| Compound | Space group | Case | Method | Remark | Highest zone-center phonon [cm⁻¹] |
|---|---|---|---|---|---|
| WNi6Zn | P4/mmm | +2% biaxial strain in the (001) plane, other dimensions held | DFT-r2SCAN | without LO-TO splitting | 262 |
| SrN6 | Fddd | at p = 5 GPa | PET-MAD-S 1.6 (machine-learned potential) | without LO-TO splitting | 2208 |
| ordered Sc0.25In0.25Al0.5N | C2/m | - | DFT-r2SCAN | without LO-TO splitting | 675 |
| Pt3Ba | R-3m | - | HSE12 | without LO-TO splitting | 157 |
| Ba4SbICl4 | Cm | under uniaxial strain of +1.5% in the [010] direction | DFT-r2SCAN | without LO-TO splitting | 186 |
| WRhCu2 | P4/mmm | - | PET-MAD-S 1.6 (machine-learned potential) | without LO-TO splitting | 213 |
| Pb3GeSi6 | R3m | - | PET-OMat-S (machine-learned potential) | without LO-TO splitting | 432 |
| ordered Hg0.25Zn0.75Se0.25Te0.75 | R3m | at p = 3 GPa | DFT-PBEsol | without LO-TO splitting | 231 |
| Ni4Nb | I4/m | - | MACE-MPA-0 (machine-learned potential) | without LO-TO splitting | 220 |
| GaMn2Cr | Fm-3m | ε_biax = +2.4% in the (001) plane, all other strains zero | DFT-PBEsol | doubtful; without LO-TO splitting | 259 |
| Ge3Si2 | R-3m | +3% biaxial strain in the (0001) plane | DFT-PBEsol | without LO-TO splitting | 436 |
| 2H-gold | - | - | DFT-r2SCAN | without LO-TO splitting | 134 |